Formula & Method & Remark & Segregation energy from the same defect in bulk NiSi2 (negative if bound) [eV] \\
\hline
diffusion of the interstitial C along the Σ3 (111)[1-10] symmetric tilt grain boundary in fluorite NiSi2 & GGA-PBEsol & not checked against measurements; some host atoms leave their sites in the lowest form & -1.55 \\